Simulation summary

crystal; functional; remark; calculated electronic gap counting tail states [eV]
amorphous Si45Y29Al21Ti5 oxynitride with 30% N; HSE06; a learned potential made the glass; 3.945
amorphous aluminum silicon oxynitride (Si/(Al+Si) = 0.46, N/(N+O) = 0.05); HSE06; a learned potential made the glass; 4.972
a-Si₀.₇₈Y₀.₂₂O₁.₈₉; HSE06; a learned potential made the glass; 5.801
amorphous Si94Ti6 oxynitride with 33% N; HSE06; a learned potential made the glass; 3.443